Computed values

transition-state theory on r²SCAN+rVV10 predicts that HfCl4 adsorbed on a full inhibitor layer of dichlorodimethylsilane (bound by SiMe2Cl2 + H* → SiC2H6Cl* + HCl; 3.3 per nm²), less one molecule per cell, on non-crystalline HfO2 with 6.7 surface OH groups per square nanometer (surface cell area 1.19 nm², p = 10 Pa) (remark: not checked against measurements; one patch of a glass that a learned potential made; with estimated vibrations) has a log₁₀ of the equilibrium fractional surface coverage of the undissociated molecule at 250 °C, reactions excluded of -2.3.

transition-state theory on optB88-vdW//r²SCAN+rVV10 gives HfCl4 adsorbed on a full inhibitor layer of p-toluidine (bound by toluidine → C7H8N* + ½ H2; 4.0 per nm²), less one molecule per cell, on pristine Cu(111) (surface cell area 1.48 nm², p = 10 Pa) (remark: not checked against measurements; it binds more strongly between the inhibitors; with estimated vibrations) a log₁₀ of the equilibrium fractional surface coverage of the undissociated molecule at 250 °C, reactions excluded of -7.2.

transition-state theory on r²SCAN+rVV10 predicts that bis(ethylbenzene)molybdenum adsorbed on pristine cubic TaN(100), distorted (surface cell area 1.54 nm², p = 10 Pa) (remark: not checked against measurements; a structure isn't fully relaxed; the adsorbed molecule has a nearly broken bond; the ideal slab's distortion is peculiar to this cell) has a log₁₀ of the equilibrium fractional surface coverage of the undissociated molecule at 250 °C, reactions excluded of -0.1.

transition-state theory on optB88-vdW//r²SCAN+rVV10 gives bis(ethylcyclopentadienyl)ruthenium adsorbed on a full inhibitor layer of (dimethylamino)dimethyl(octyl)silane (bound by SiMe2(nOct)(NMe2) → SiC12H28N* + ½ H2; 1.9 per nm²), less one molecule per cell, on bare Ru(0001) (1.57 nm² cell, gas at 10 Pa) (remark: not checked against measurements; the reference layer relaxed to a lower form; with estimated vibrations) a log₁₀ of the equilibrium fractional surface coverage of the undissociated molecule at 250 °C, reactions excluded of -1.8.